* OH-terminated amorphous HfO2 (6.7 OH nm⁻²), surface O atom (bonded to Hf, and to Hf of the adsorbate; 0.1 Å below the adsorbate-free surface's top heavy atom) beside the adsorbed product of the step O-H* + O-Hf(C5H5)(NMe2)2* → (O)2Hf(C5H5)(NMe2)* + HNMe2 (earlier: HfCp(NMe2)3 binds at O-H and loses NMe2 as HNMe2), coverage 0.84 per nm²: HSE06 ΔSCF on r2SCAN+rVV10 geometries (remark: its lab check passed, but had no case like this; one small patch, and a learned potential made the glass; the product may have lower forms) binding energy E_b of the oxygen 1s level with respect to the vacuum level of the surface without adsorbates (calibrated to one measured line) 533.95 eV, oxygen 1s core-electron binding energy shift (ΔCEBE) from the same level in the substrate -0.40 eV
* α-cristobalite SiO2(101) with 4.9 single silanols per nm², surface O atom (bonded to Si, and to Al of the adsorbate; 0.3 Å below the adsorbate-free surface's top heavy atom) beside the adsorbed product of the step O-AlEt2* + O3 → O-AlEt(OOOEt)* (earlier: AlEt3 monomer binds at O-H and loses Et as C2H6), coverage 0.61 per nm²: PBEsol ΔSCF on r2SCAN+rVV10 geometries (remark: its lab check passed, but had no case like this; the product may have lower forms) binding energy E_b of the oxygen 1s level with respect to the vacuum level of the surface without adsorbates (calibrated to one measured line) 536.72 eV, oxygen 1s core-electron binding energy shift (ΔCEBE) from the same level in the substrate -1.22 eV